First-principles data

crystal; space group; theory; enthalpy of formation [eV per atom]
Eu₂Y₃Co₅Ga; Cmcm, No. 63; PBE+U; -0.14
Mg₄SnSiO₈; F-43m, No. 216; r2SCAN; -2.77
Cs₂FBr; R-3m, No. 166; PBE; -2.22
BaPbV₂O₆; P-6m2, No. 187; PBE; -2.19
Na2CdF2Cl2; P4/mmm; r²SCAN+D3(BJ); -2.13
NbMoO₄; I-4m2, No. 119; PBE; -2.10
InGaAlN3; Cc; SevenNet-0+D3(BJ) (machine-learned potential); -0.72
hafnium germanate; I-4m2, No. 119; LDA; -2.91